Calculated properties

* orthorhombic PdAu₆Al intermetallic (space group Amm2): DFT-r2SCAN states at Fermi level with spin-orbit coupling 0.29 per eV per atom
* cubic HfFePtAl intermetallic (space group F4̄3m): DFT-r2SCAN states at Fermi level with spin-orbit coupling 0.34 per eV per atom, cohesive energy with spin-orbit coupling 5.57 eV/atom
* tetragonal Ti₂PtGa intermetallic (space group P4/mmm): DFT-r2SCAN states at Fermi level with spin-orbit coupling 0.59 per eV per atom
* tetragonal Ca₅Ag₂Bi intermetallic (space group I4/mcm): DFT-r2SCAN states at Fermi level with spin-orbit coupling 0.50 per eV per atom
* orthorhombic La₃SnAs (lanthanum tin arsenide) (space group Pnma): r2SCAN+rVV10 states at Fermi level with spin-orbit coupling 0.67 per eV per atom
* tetragonal Pt₁₅ZnSn₄ intermetallic (space group P4/mmm): DFT-r2SCAN states at Fermi level with spin-orbit coupling 0.37 per eV per atom
* Ti3Ir4Al8 (space group Fm-3m): DFT-r2SCAN states at Fermi level with spin-orbit coupling 0.36 per eV per atom, cohesive energy with spin-orbit coupling 5.44 eV/atom
* monoclinic Na₂HfSnTe₄ (sodium hafnium tin telluride) (space group P2/m): r2SCAN+rVV10 states at Fermi level with spin-orbit coupling 0.05 per eV per atom
* orthorhombic Y₄IrPd₃ intermetallic (space group Pmm2): DFT-r2SCAN states at Fermi level with spin-orbit coupling 0.68 per eV per atom
* monoclinic ReCl₅ (rhenium chloride) (space group P2₁/c): r2SCAN+rVV10 states at Fermi level with spin-orbit coupling 0.45 per eV per atom
* tetragonal SrCoIrSi₂ (strontium cobalt iridium silicide) (space group I4̄m2): DFT-r2SCAN states at Fermi level with spin-orbit coupling 0.27 per eV per atom
* cubic Yb₃Rh₄Ge₁₃ (ytterbium rhodium germanide) (space group Pm3̄n): DFT-r2SCAN states at Fermi level with spin-orbit coupling 1.02 per eV per atom
* tetragonal TaAgAu₂ intermetallic (space group P4/mmm): DFT-r2SCAN states at Fermi level with spin-orbit coupling 0.55 per eV per atom
* monoclinic La₄Bi₂N (lanthanum bismuth nitride) (space group P2₁/m): r2SCAN+rVV10 states at Fermi level with spin-orbit coupling 0.59 per eV per atom
* rhombohedral V₇W₆ intermetallic (space group R3̄m): DFT-r2SCAN states at Fermi level with spin-orbit coupling 0.68 per eV per atom, cohesive energy with spin-orbit coupling 5.97 eV/atom
* rhombohedral Ba₂Pt₆GaAs (barium platinum gallium arsenide) (space group R3̄m): DFT-r2SCAN states at Fermi level with spin-orbit coupling 0.44 per eV per atom
* monoclinic Ca₂SnBi₆ intermetallic (space group C2/m): r2SCAN+rVV10 states at Fermi level with spin-orbit coupling 0.36 per eV per atom
* Ta3B2S (space group P63/mmc): DFT-r2SCAN states at Fermi level with spin-orbit coupling 0.25 per eV per atom, cohesive energy with spin-orbit coupling 7.15 eV/atom
* tetragonal Ca₂TaIr₄Si₃ (calcium tantalum iridium silicide) (space group P4̄m2): DFT-r2SCAN states at Fermi level with spin-orbit coupling 0.52 per eV per atom, cohesive energy with spin-orbit coupling 6.01 eV/atom
* cubic Cs₃Pa₄O₁₂ (cesium protactinium oxide) (space group Im3̄m): DFT-r2SCAN states at Fermi level with spin-orbit coupling 0.19 per eV per atom
* orthorhombic HgSnBi₂ intermetallic (space group Pmmn): r2SCAN+rVV10 states at Fermi level with spin-orbit coupling 0.44 per eV per atom
* orthorhombic Ta₂PdTe₅ (tantalum palladium telluride) (space group Cmcm): r2SCAN+rVV10 states at Fermi level with spin-orbit coupling 0.16 per eV per atom
* hexagonal ScAuSn intermetallic (space group P6₃mc): DFT-r2SCAN states at Fermi level with spin-orbit coupling 0.15 per eV per atom
* tetragonal ordered Mg₀.₅Zn₀.₅Pt₃ (space group P4/mmm): DFT-r2SCAN states at Fermi level with spin-orbit coupling 0.96 per eV per atom, cohesive energy with spin-orbit coupling 4.72 eV/atom